Simulation summary

r2SCAN predicts that LaRh2Al3 [#191] has a spin polarization of the current (negative for minority spin) of 8 %, a ħω_p (minimum over directions) of 3.44 eV, a free-carrier plasma frequency along the direction where it is highest of 5.81 eV, a resistivity–mean free path product of 14.5 10⁻¹⁶ Ω m², a resistivity × electron MFP, best axis of 9.5 10⁻¹⁶ Ω m² and a highest ρλ among the transport axes of 19.6 10⁻¹⁶ Ω m².
r2SCAN predicts that AcAl3 [#194] has a spin polarization of the current (negative for minority spin) of 0.00 %, a ħω_p (minimum over directions) of 2.67 eV, a free-carrier plasma frequency along the direction where it is highest of 4.64 eV, a resistivity–mean free path product of 24.9 10⁻¹⁶ Ω m², a resistivity × electron MFP, best axis of 14.2 10⁻¹⁶ Ω m² and a highest ρλ among the transport axes of 39.7 10⁻¹⁶ Ω m².
r2SCAN gives VFeCo2 [#123] a spin polarization of the current (negative for minority spin) of -61 %, a ħω_p (minimum over directions) of 4.21 eV, a free-carrier plasma frequency along the direction where it is highest of 5.05 eV, a resistivity–mean free path product of 9.0 10⁻¹⁶ Ω m², a resistivity × electron MFP, best axis of 7.9 10⁻¹⁶ Ω m² and a highest ρλ among the transport axes of 12.5 10⁻¹⁶ Ω m².
r2SCAN gives ScTi3Ni12 [#187] a spin polarization of the current (negative for minority spin) of 0.00 %, a ħω_p (minimum over directions) of 1.90 eV, a free-carrier plasma frequency along the direction where it is highest of 2.34 eV, a resistivity–mean free path product of 25.5 10⁻¹⁶ Ω m², a resistivity × electron MFP, best axis of 23.7 10⁻¹⁶ Ω m² and a highest ρλ among the transport axes of 29.9 10⁻¹⁶ Ω m².
r2SCAN predicts that Co3RuAl4 [Im-3m] has a spin polarization of the current (negative for minority spin) of 0.00 %, a ħω_p (minimum over directions) of 4.64 eV, a free-carrier plasma frequency along the direction where it is highest of 4.64 eV, a resistivity–mean free path product of 15.9 10⁻¹⁶ Ω m², a resistivity × electron MFP, best axis of 15.9 10⁻¹⁶ Ω m² and a highest ρλ among the transport axes of 15.9 10⁻¹⁶ Ω m².
r2SCAN predicts that Ta3Co2Si [#227] has a spin polarization of the current (negative for minority spin) of -11 %, a ħω_p (minimum over directions) of 1.77 eV, a free-carrier plasma frequency along the direction where it is highest of 1.77 eV, a resistivity–mean free path product of 26.4 10⁻¹⁶ Ω m², a resistivity × electron MFP, best axis of 26.4 10⁻¹⁶ Ω m² and a highest ρλ among the transport axes of 26.4 10⁻¹⁶ Ω m².
r2SCAN predicts that Co3AlSi4 [#166] has a spin polarization of the current (negative for minority spin) of 0.00 %, a ħω_p (minimum over directions) of 2.59 eV, a free-carrier plasma frequency along the direction where it is highest of 5.11 eV, a resistivity–mean free path product of 13.2 10⁻¹⁶ Ω m², a resistivity × electron MFP, best axis of 10.0 10⁻¹⁶ Ω m² and a highest ρλ among the transport axes of 36.6 10⁻¹⁶ Ω m².
r2SCAN gives LaNiSi [#198] a spin polarization of the current (negative for minority spin) of 0.00 %, a ħω_p (minimum over directions) of 2.15 eV, a free-carrier plasma frequency along the direction where it is highest of 2.15 eV, a resistivity–mean free path product of 23.6 10⁻¹⁶ Ω m², a resistivity × electron MFP, best axis of 23.6 10⁻¹⁶ Ω m² and a highest ρλ among the transport axes of 23.6 10⁻¹⁶ Ω m².
r2SCAN gives MnFeCo2 [Fm-3m] a spin polarization of the current (negative for minority spin) of 71 %, a ħω_p (minimum over directions) of 3.20 eV, a free-carrier plasma frequency along the direction where it is highest of 3.20 eV, a resistivity–mean free path product of 18.5 10⁻¹⁶ Ω m², a resistivity × electron MFP, best axis of 18.5 10⁻¹⁶ Ω m² and a highest ρλ among the transport axes of 18.5 10⁻¹⁶ Ω m².
r2SCAN gives Ta4Co8Ga3Al [I4/mmm] a spin polarization of the current (negative for minority spin) of 100 %, a ħω_p (minimum over directions) of 2.99 eV, a free-carrier plasma frequency along the direction where it is highest of 3.05 eV, a resistivity–mean free path product of 27.2 10⁻¹⁶ Ω m², a resistivity × electron MFP, best axis of 26.7 10⁻¹⁶ Ω m² and a highest ρλ among the transport axes of 28.1 10⁻¹⁶ Ω m².
r2SCAN predicts that Co2AlSi3 [#224] has a spin polarization of the current (negative for minority spin) of 0.00 %, a ħω_p (minimum over directions) of 4.19 eV, a free-carrier plasma frequency along the direction where it is highest of 4.19 eV, a resistivity–mean free path product of 14.7 10⁻¹⁶ Ω m², a resistivity × electron MFP, best axis of 14.7 10⁻¹⁶ Ω m² and a highest ρλ among the transport axes of 14.7 10⁻¹⁶ Ω m².
r2SCAN predicts that SrRu2Si2 [#139] has a spin polarization of the current (negative for minority spin) of 0.00 %, a ħω_p (minimum over directions) of 2.64 eV, a free-carrier plasma frequency along the direction where it is highest of 3.11 eV, a resistivity–mean free path product of 25.4 10⁻¹⁶ Ω m², a resistivity × electron MFP, best axis of 22.9 10⁻¹⁶ Ω m² and a highest ρλ among the transport axes of 32.9 10⁻¹⁶ Ω m².
r2SCAN predicts that W2OsRh3 [#31] has a spin polarization of the current (negative for minority spin) of 0.00 %, a ħω_p (minimum over directions) of 3.86 eV, a free-carrier plasma frequency along the direction where it is highest of 4.87 eV, a resistivity–mean free path product of 11.0 10⁻¹⁶ Ω m², a resistivity × electron MFP, best axis of 9.8 10⁻¹⁶ Ω m² and a highest ρλ among the transport axes of 14.2 10⁻¹⁶ Ω m².
r2SCAN gives MnCo6Al5 [#65] a spin polarization of the current (negative for minority spin) of 0.00 %, a ħω_p (minimum over directions) of 1.72 eV, a free-carrier plasma frequency along the direction where it is highest of 3.88 eV, a resistivity–mean free path product of 19.0 10⁻¹⁶ Ω m², a resistivity × electron MFP, best axis of 11.3 10⁻¹⁶ Ω m² and a highest ρλ among the transport axes of 46.0 10⁻¹⁶ Ω m².
r2SCAN predicts that Ni8Si [#139] has a spin polarization of the current (negative for minority spin) of 36 %, a ħω_p (minimum over directions) of 5.38 eV, a free-carrier plasma frequency along the direction where it is highest of 5.65 eV, a resistivity–mean free path product of 7.3 10⁻¹⁶ Ω m², a resistivity × electron MFP, best axis of 6.6 10⁻¹⁶ Ω m² and a highest ρλ among the transport axes of 7.7 10⁻¹⁶ Ω m².
r2SCAN gives La2Ir3Al9 [#63] a spin polarization of the current (negative for minority spin) of 0.00 %, a ħω_p (minimum over directions) of 2.13 eV, a free-carrier plasma frequency along the direction where it is highest of 3.46 eV, a resistivity–mean free path product of 24.3 10⁻¹⁶ Ω m², a resistivity × electron MFP, best axis of 18.4 10⁻¹⁶ Ω m² and a highest ρλ among the transport axes of 45.5 10⁻¹⁶ Ω m².